Computed values

amorphous InGaZnO4 with 6.9 OH per nm², surface Ga atom (bonded to 3 O, and to C of the adsorbate; 1.1 Å below the adsorbate-free surface's top heavy atom) beside intact adsorbed C2H4, coverage 0.86 per nm² | r²SCAN ΔSCF on r²SCAN+rVV10 geometries (remark: its lab check passed, but had no case like this; one small patch, and a learned potential made the glass; the surface is metastable, as it has a lower form; a bond of the surface opens) | Ga 2p3/2 binding energy shift relative to the substrate peak 0.05 eV | initial-state term of ΔEB(Ga 2p3/2) relative to the substrate line -0.10 eV | final-state component of the Ga 2p3/2 CLS (referenced to the substrate line) 0.15 eV